DFT results

Formula	Case	Theory	Remark	Shortest distance from the molecule's F to the surface's H [angstrom]	Maximum adsorption-induced Mo–F bond stretching in the molecule [%]	Adsorbate net charge from Bader analysis [e]
TiN(111), with a full layer of O in the places of the next N, and H on one O in three	MoOF4 adsorbed, 0.93 nm² cell	r2SCAN+rVV10	crowded by its periodic images; the adsorbed molecule is an ion	1.55	6	-0.68